First-principles data

Q: What does r²SCAN shifted to the HSE06 gap give for YCoS3 [Pnma]?
A: The calculated onset energy in excess of the band gap E_g is 0.17 eV, the threshold energy for direct absorption of 10 per micrometer is 1.52 eV, the direct optical absorption coefficient α at λ = 589 nm is 38 per μm and the η_max of an ideal 0.5 μm thick solar cell (direct transitions only) is 27.9 %.

Task: estimate the r²SCAN shifted to the HSE06 gap result for Na3TcN3 [P2_1/c].
Answer: calculated onset energy in excess of the band gap E_g 0.26 eV, threshold energy for direct absorption of 10 per micrometer 3.26 eV, direct optical absorption coefficient α at λ = 589 nm 0.00 per μm and η_max of an ideal 0.5 μm thick solar cell (direct transitions only) 5.9 %